Q: What does HSE06 give for the Al-decorated O vacancy (2 adjacent Hf replaced with 2 Al) in the vicinity of the a-HfO2-on-a-InGaZnO4 interface (d_int = 5.7 Å (in a-HfO2, from interface #1)) (remark: one site in one model; a lower structure may be missing; includes a wider rearrangement of the stack; a hybrid's energy for a metal is a doubtful reference; not checked against measurements)?
A: The passivation reaction energy (negative if exothermic) exchanging atoms with fcc Al and hcp Hf (Fermi level at mid-gap of amorphous InGaZnO4) is 6.24 eV.